First-principles data

Task: estimate the ωB97M-V//ωB97X-D3(BJ) result for the gas-phase ligand exchange Ta((CH3)3CN)(N(CH3)2)3 + SiH2I2 → Ta((CH3)3CN)(N(CH3)2)2I + SiH2IN(CH3)2 (remark: not checked against measurements; a far lower saddle may exist).
Answer: singlet TS enthalpy at 298 K with respect to the isolated reactants (step 2 of 2) -20.8 kJ/mol

Task: estimate the CCSD(T)//ωB97X-D3(BJ) result for the gas-phase dissociative electron attachment e⁻ + NbF4(NCO) → NbF4 + NCO⁻ (remark: not checked against measurements).
Answer: 0 K thermochemical limit for the reaction 0.30 eV

Task: estimate the r2SCAN+rVV10 result for a shorted capacitor of polar (Pca21) Hf0.5Zr0.5O2 (001) between RuAl(110) electrodes (8 cation planes thick, ordered alloy, CsCl-type RuAl strained to fit the film, abrupt single-domain model, polarization counted from cubic fluorite, with 1/2 O removed and 1/2 F added for each outermost cation at its top interface, polarized away from the top interface) (remark: not checked against measurements).
Answer: polarization along the film normal for the mid-film structure at zero electric field, with respect to cubic fluorite 56.2 μC/cm², mid-film electric displacement 56.7 μC/cm², out-of-plane strain at the film center relative to bulk with the same in-plane lattice parameters -0.2 % and mean cation–anion relative polar displacement along the plane normal in the bulk 0.29 Å

Task: estimate the harmonic transition-state theory on RPBE//rev-vdW-DF2 result for the reaction Ta(CH3C(CH2)(CH3)N)(N(CH3)2)3* → Ta(N(CH3)2)3* + CH3C(CH2)(CH3)N* on N-terminated ε-TaN(10-11).
Answer: log10 of the forward rate constant in s⁻¹ at 200 °C -6.5, log10 of the forward rate constant in s⁻¹ at 300 °C -3.1, log10 of the forward rate constant in s⁻¹ at 400 °C -0.7 and 300 °C reverse rate constant per site at unit coverages, log10(k/s⁻¹) -13.6

Task: estimate the r2SCAN meta-GGA result for an O atom (bonded to 3 Ga and 1 Zn; 3.07 Å from the defect) at an O vacancy holding one H (charge -1; as H on metal; the missing O was bonded to 2 Ga; nearest metals Ga at 1.9 Å, Ga at 2.3 Å, Zn at 2.6 Å, Ga at 2.9 Å and Zn at 3.0 Å) in a-In–Ga–Zn–O with cation ratio In:Ga:Zn = 1:4:1 (remark: such values missed their lab check; a learned potential made the glass; metals trap two of the electrons, and in HSE06 such forms are almost never as stable as charge +1).
Answer: ¹⁷O quadrupole coupling constant (C_Q) -1.43 MHz and quadrupolar asymmetry parameter ηQ 0.70

Q: What does r2SCAN-D4//ωB97X-D3(BJ) give for the gas-phase dissociative electron attachment e⁻ + MgCp(SiH3) → Mg(SiH3)⁻ + Cp (remark: not checked against measurements)?
A: The 0 K thermochemical limit for the reaction is 2.38 eV.

Task: estimate the PBEsol ΔSCF on r2SCAN geometries result for Sc on Si's site next to a vacancy of C in 4H-SiC [P63mc] (4H polytype, charge +1, on the C site with 4 Si at 1.88 to 1.90 Å and the Si site with 4 C at 1.88 to 1.89 Å, atom: Sc with 4 C at 2.12 to 2.90 Å, part of the defect) (remark: such values missed their lab check, which had only other elements).
Answer: Sc 2p core-level binding energy shift relative to substitutional Sc on the Si site in charge state -1 1.54 eV

Task: estimate the r2SCAN on HSE06 geometries result for Ni replacing Ti in anatase (titanium dioxide) (charge -1, spin 1/2, about D2d symmetry, nucleus: Ni with 6 O at 1.85 to 1.99 Å, part of the defect and with the most spin).
Answer: net unpaired spin inside the atomic Voronoi polyhedron 0.880 electrons